First-principles data

| compound | space group | system | theory | result |
|---|---|---|---|---|
| tetragonal lanthanum vanadate | - | substitutional Al on the vanadium site (Al(V)), on 1 of 8 sublattice sites | DD-r2SCANH | net spin magnetic moment per cell 2 μ_B; largest local magnetic moment (spin contribution) 0.437 μ_B |
| UY₆O₁₂ | R-3, no. 148 | substitutional N on the O site (N(O)) (4-fold site), on 1 of 24 sublattice sites | PBEsol+SOC | net spin magnetic moment per cell 1.001 μ_B; largest local magnetic moment (spin contribution) 0.492 μ_B; maximum absolute local orbital moment 0.002 μ_B |